{"compound": "CuCd2As2O8", "space_group": "P-1", "method": "HSE", "calculated band gap E_g [eV]": 3.59}